- gaseous AlFCl, name: chlorofluoroaluminium: binary-encounter-Bethe (BEB) theory on Hartree-Fock orbitals with an ωB97M-V threshold (remark: not checked against measurements) total EI cross section (70 eV) 6.65 Å², total EI cross section (100 eV) 6.46 Å², total EI cross section (200 eV) 5.14 Å², total EI cross section (500 eV) 3.04 Å², total EI cross section (1000 eV) 1.85 Å²
- the gas-phase dissociation AlMe(OMe)2 → AlMe(OMe) + OCH3: CCSD(T)//ωB97X-D3(BJ) (remark: not checked against measurements) bond dissociation energy (BDE) at 0 K 5.01 eV
- ψ-Au3In2, r2SCAN structure: LAK + Boltzmann transport with a constant mean free path (remark: not checked against measurements; the lattice has imaginary phonons at 295 K in one or more functionals) orbital contribution to the transverse MR ratio (3-axis avg., B·λ = 100 T·nm) 1.6 %, orbital contribution to the transverse MR ratio (3-axis avg., B·λ = 1000 T·nm) 47 %, orbital Δρ_∥/ρ_0 averaged over three axes at Bℓ = 100 T·nm 0.84 %, orbital Δρ_∥/ρ_0 averaged over three axes at Bℓ = 1000 T·nm 19 %
- the reaction MoO2(C2H5)Cl* → MoO2Cl* + C2H5* on Mo(110): optB88-vdW//rev-vdW-DF2 (remark: this method puts whole depositions too far uphill) energy of reaction with all species adsorbed separately -0.32 eV
- isolated Cu adatom on Ir(111) covered with 0.25 ML of C: r²SCAN+rVV10 (remark: this method missed its lab check on metal adatoms; the added element's arrangement is assumed) adatom adsorption energy, E_ads = E(slab+atom) − E(slab) − E(atom) -4.219 eV
- hydroxylated monoclinic ZrO2(-111) facet bearing 4.5 bridging OH groups per square nanometer, full inhibitor layer of (dimethylamino)trimethylsilane (bound by SiMe3(NMe2) + H* → SiC3H9* + C2H7N), 1.33 nm² cell, 3.0 molecules per nm²: rev-vdW-DF2//r²SCAN+rVV10 (remark: r2SCAN+rVV10 missed its lab check on layers' densities and losses) mean reaction energy per molecule -0.89 eV, reaction energy of re-inserting the least stable molecule into the layer -0.78 eV
- IGZO (space group P2/m, monoclinic), pair made of substitutional Li on the Zn site and Ga on the Zn site (Li(Zn)–Ga(Zn)), with its cations ordered, in its lowest form at each charge: HSE06 (remark: the supercell may bias an open shell's anisotropy; not checked against measurements) CTL (+1/0) referenced to the valence band edge, cell volume changed hydrostatically by -1.5% 0.228 eV, CTL (+1/0) referenced to the valence band edge, cell volume changed hydrostatically by +1.5% 0.362 eV, (+1/0) charge transition level above the VBM at -2% biaxial strain in the (001) plane 0.452 eV, (+1/0) charge transition level above the VBM at +2% biaxial strain in the (001) plane 0.139 eV, thermodynamic transition level ε(+1/0) relative to the valence band maximum, uniaxial stress along [100] giving -1% strain 0.306 eV, thermodynamic transition level ε(+1/0) relative to the valence band maximum, uniaxial stress along [100] giving +1% strain 0.288 eV
- corundum-type gallium(III) oxide, substitutional Sb on the Ga site (Sb(Ga)), neutral, 1e20 defects/cm³: r²SCAN + T-matrix and Boltzmann transport (remark: this method missed its lab check) mean phonon-defect scattering rate τ⁻¹ at 1.5 THz from the mass perturbation V_M alone 0.16 ns⁻¹, mean phonon-defect scattering rate τ⁻¹ at 2 THz from the mass perturbation V_M alone 0.65 ns⁻¹, mean phonon-defect scattering rate τ⁻¹ at 3 THz from the mass perturbation V_M alone 8.2 ns⁻¹, mean phonon-defect scattering rate τ⁻¹ at 4 THz from the mass perturbation V_M alone 35 ns⁻¹, mean phonon-defect scattering rate τ⁻¹ at 6 THz from the mass perturbation V_M alone 23 ns⁻¹, mean phonon-defect scattering rate τ⁻¹ at 8 THz from the mass perturbation V_M alone 24 ns⁻¹
- cadmium telluride (space group F-43m, cubic), Fe_Cd at the ISF on the (111) plane, charge +1: r2SCAN QTAIM charge of Fe in the site adjacent to the fault plane 0.88 e, shortest interatomic distance from Fe at the site adjacent to the fault plane (closest site) 2.634 Å, net atomic charge of Fe from Bader analysis, far from the fault 0.87 e, distance between Fe and its closest neighboring atom, far from the fault 2.637 Å
- gas-phase dissociative electron attachment e⁻ + TeCl(NEtMe) → TeCl⁻ + NEtMe: CCSD(T)//ωB97X-D3(BJ) (remark: not checked against measurements) 0 K thermochemical limit for the reaction -0.30 eV
- β-Ga2O3:B (C2/m) with [B] = 3.2×10²¹ cm⁻³ (8.33% of the Ga sites), periodic array of neutral dopants, site beside 4 O, at the undoped r2SCAN lattice, no spin-orbit coupling: LAK on r²SCAN geometries (remark: not checked against measurements) doping-induced valence band edge shift (aligned at the host cores) -0.026 eV, retained spectral weight at the valence band maximum (VBM) 78 %, B-projected weight of the valence-band edge 0.0 %, ΔE_CBM (doped minus undoped, host cores aligned) 0.100 eV, fraction of spectral weight preserved at the conduction band edge 94 %, B character at the bottom of the conduction band 1.1 %
- α-aluminum oxide (space group R-3c, rhombohedral), substitutional Mn on the Al site (Mn(Al)), charge +1, 3 unpaired electrons, no free-carrier scattering, 1e20 defects/cm³: HSE06 (partly with r²SCAN force constants) + T-matrix and Boltzmann transport (remark: the same calculation in r2SCAN missed its lab check on dopants that give free carriers; the defect's scattering is probably a little low; leaves out scattering by the defect's spin or reorientation) mode-averaged phonon-defect scattering rate at 2 THz with only the interatomic force constants (IFCs) perturbed 0.068 ns⁻¹, mode-averaged phonon-defect scattering rate at 3 THz with only the interatomic force constants (IFCs) perturbed 0.41 ns⁻¹, mode-averaged phonon-defect scattering rate at 4 THz with only the interatomic force constants (IFCs) perturbed 1.4 ns⁻¹, mode-averaged phonon-defect scattering rate at 6 THz with only the interatomic force constants (IFCs) perturbed 8.1 ns⁻¹, mode-averaged phonon-defect scattering rate at 8 THz with only the interatomic force constants (IFCs) perturbed 24 ns⁻¹, mode-averaged phonon-defect scattering rate at 12 THz with only the interatomic force constants (IFCs) perturbed 63 ns⁻¹
- a-InGaZnO (In:Ga:Zn = 10:1:1), O atom (bonded to 3 In and 1 Ga; 2.72 Å from the defect) at interstitial H (charge -1; as a hydroxyl; nearest metals In at 2.6 Å, Ga at 2.6 Å, Ga at 2.8 Å, In at 2.8 Å and In at 3.1 Å): LAK on r²SCAN geometries (remark: such values missed their lab check; a learned potential made the glass; it may ionize in a larger cell; metals trap two of the electrons, and in HSE06 such forms are almost never as stable as charge +1; includes a lasting rearrangement of the glass) ¹⁷O quadrupole coupling C_Q (eQV_zz/h) -2.35 MHz
- reactant complex of the gas-phase oxidative addition Rh(C2H4)(acac) + NH3 → RhH(C2H4)(acac)(NH2), singlet; acac: acetylacetonate: PBE0-D3(BJ)//ωB97X-D3(BJ) (remark: not checked against measurements) H_rel (298 K, separated reactants as zero) -145.6 kJ/mol
- gaseous CoCl2(AsH3)⁻, triplet, anion of: (arsine)dichlorocobalt: ωB97X-D3(BJ) highest Hirshfeld spin population among the chlorine atoms 0.05, Hirshfeld spin population on the arsine ligand 0.01
- alpha-quartz silica (space group P3_221, trigonal), pair made of interstitial H and substitutional As on the Si site (H(i)–As(Si)), charge 0, atom: O with 1 H at 0.97 Å and 1 Si at 1.60 Å, 1.0 Å from the defect: r²SCAN ΔSCF (remark: such values missed their lab check) O 1s core-level binding energy shift from the defect-free crystal -0.64 eV, initial-state contribution to the O 1s core-level shift relative to the perfect crystal -0.82 eV, core-hole screening component of the oxygen 1s XPS chemical shift vs. the defect-free crystal 0.18 eV
- ZnO (space group P63mc), Fe on Zn's site at the I1 stacking fault on (0001), charge +1: r2SCAN QTAIM charge of Fe in the site adjacent to the fault plane 1.74 e, shortest interatomic distance from Fe at the site adjacent to the fault plane (closest site) 1.9 Å, net atomic charge of Fe from Bader analysis, far from the fault 1.74 e, distance between Fe and its closest neighboring atom, far from the fault 1.9 Å
- the gas-phase oxygen transfer RhCl(PF3) + N2O → RhOCl(PF3) + N2: PW6B95-D3(BJ)//ωB97X-D3(BJ) (remark: the same calculation in ωB97M-V missed its lab check on activation energies) activation enthalpy at 298 K relative to the separated reactants on the triplet surface 69.8 kJ/mol
- gaseous GaMe2(SiCl3), name: dimethyl(trichlorosilyl)gallium: ωB97X-D3(BJ) zero-point energy correction 2.119 eV
- bare C54-TiSi2(001), C atom (in C3H9Si; bonded to 3 H and Si, and to Ti of the surface) of reacted SiMe3Cl (split into C3H9Si (on Si and Ti) and Cl (on Ti)), coverage 0.64 per nm²: PBEsol ΔSCF on r²SCAN+rVV10 geometries (remark: not checked against measurements; the thin slab distorts; the surface is metastable, as it has a lower form; other products may be lower) ΔBE(C 1s) vs. C bonded to 3 H and Si in Me3SiCl(g) after adding Φ of the adsorbate-free surface -1.80 eV
- m-hafnia, pair made of interstitial H and substitutional N on the O site (H(i)–N(O)), on the O site with 4 Hf neighbours at a mean 2.20 Å, net spin 1 μB at charge -1 and 0 μB at charge -2, in a metastable form at charge -1: r2SCAN (remark: one charge is never the lowest (negative U); the pair isn't bound at some charges; the host also self-traps holes; such barriers missed their lab check, and real ones can be far lower) Marcus barrier height for hole trapping at the defect with charge -2 0.03 eV
- gaseous TiCl2(OH), name: dichloro(hydroxo)titanium: CCSD(T)//ωB97X-D3(BJ) (remark: not checked against measurements) vertical electron affinity (VEA) 0.92 eV
- pristine W(110) compared to a-SiO2 with a surface OH density of 4.1 per nm², initial uptake of HfCl4 after the inhibitor benzotriazole (100 Pa; a full layer wherever it stays), precursor at 10 Pa: transition-state theory on r²SCAN+rVV10 (no better than guessing on published processes) (remark: this method missed its lab check on sticking probabilities; first steps on ideal surfaces, not a film's selectivity; one patch of a glass that a learned potential made; the limits are for a further step that takes 1 s or no time; the slab has a lower form; this approach missed its lab check on selectivity; uptake on SiO2 may be too low; uptake on W(110) may be too high) lower bound on the uptake rate on W(110) relative to that on SiO2 at 350 °C, as log10 -0.8, upper limit of the common logarithm of the uptake rate on W(110) divided by that on SiO2, 350 °C 2.0
- Cd-substituted polar orthorhombic Hf0.5Zr0.5O2 with Cd on 6.25% of cation sites and 3.12% of the O sites vacant to compensate it, stress-free, one quasi-random Hf15Zr15Cd2O62 cell, lowest unconstrained path found for polarization reversal in 32 formula units: PBEsol (remark: not checked against measurements) ferroelectric switching barrier 30.4 meV per formula unit
- interstitial H in amorphous In-Ga-Zn oxide (In:Ga:Zn = 2:3:1): HISS (remark: a learned potential made the glass; not checked against measurements; some of its traps are shallow in r2SCAN, and may ionise in a larger cell) std. dev. over samples of the +1/-1 transition energy level, most stable site for each charge 0.19 eV
- antipolar Pbca-Hf0.5Zr0.5O2 with 6.25% of the host cations replaced by aluminum and 1.56% of the oxygen sites left vacant to compensate, clamped to the polar phase's (111) plane at -1% biaxial strain, in its own lowest orientation, one quasi-random Hf15Zr15Al2O63 cell: r²SCAN+rVV10 Al effective coordination number 5.1, mean bond length of aluminum atoms 1.930 Å, Hf effective coordination number 6.8, mean bond length of hafnium atoms 2.125 Å, Zr effective coordination number 6.7, mean bond length of zirconium atoms 2.134 Å
- gaseous RhMe, name: methylrhodium: B2GP-PLYP-D3(BJ)//ωB97X-D3(BJ) (remark: not checked against measurements; a ground state's spin is unsure; spin-contaminated) vertical ionization energy 8.10 eV, IE_ad 8.00 eV, vertical electron affinity (VEA) 0.64 eV, adiabatic electron affinity E_ea 0.67 eV
- one adsorbed Cu atom on the bare (110) surface of RuO2: transition-state theory on rev-vdW-DF2 (remark: the same calculation in r2SCAN+rVV10 missed its lab check on barriers) hopping rate per path in the second easiest direction at 25 °C 0.45 s⁻¹, hopping rate per path in the second easiest direction at 100 °C 190 s⁻¹, hopping rate per path in the second easiest direction at 250 °C 190000 s⁻¹, hopping rate per path in the second easiest direction at 400 °C 8.6e+06 s⁻¹
- OsCl3 → OsCl2 + Cl (gas phase): ωB97M-V//ωB97X-D3(BJ) (remark: not checked against measurements) bond dissociation energy (BDE) at 0 K 2.94 eV
- amorphous GaZnO_x (Ga/Zn = 2/1), Ga atom (bonded to 4 O; 3.59 Å from the defect) at interstitial H (charge -1; as H on metal; nearest metals Ga at 1.6 Å, Zn at 1.8 Å, Ga at 2.9 Å, Ga at 3.2 Å and Zn at 3.2 Å): r2SCAN (remark: not checked against measurements; a learned potential made the glass; usually not the lowest form at this charge; includes a lasting rearrangement of the glass; without the cell's charged background, about 0.2 eV higher per unit of positive charge; with the core hole its sign may differ) Ga 1s BE shift (initial state only) vs. mean Ga BE of the defect-free film 0.18 eV, initial-state gallium 1s core-electron binding energy minus that of the same atom without the defect 0.02 eV
- otherwise Cl-covered Si(001)-2×1, gain peak (mostly the Si-H stretch of SiH bonded to three Si) in the infrared difference spectrum (after less before, reacting groups only, field normal to the surface, 20 cm-1 line width) of the step H2Se(g) → SeH* + H* (at the two atoms of one dimer (bare Si and bare Si)), 2.4 nm² cell: r²SCAN+rVV10 (remark: not checked against measurements; this method's intensities are noisy on Si and Ge, and weak ones by twofold or more; the product may have lower forms) per-cell gain in infrared absorption intensity, given as that of one equally tall line 3.5 km/mol
- Al(CH3CH(CH2)CH3)3 adsorbed on Al-terminated θ-CuAl2(001) precovered with 1.6 CH3CH(CH2)CH3 per nm², 1.83 nm² cell: r²SCAN+rVV10//rev-vdW-DF2 (remark: the same calculation in rev-vdW-DF2 missed its lab check on clean surfaces; the layer rearranges into a lower form than its reference; an adsorbed state may be short-lived; it may split as it lands) energy of adsorption (negative = exothermic) -1.64 eV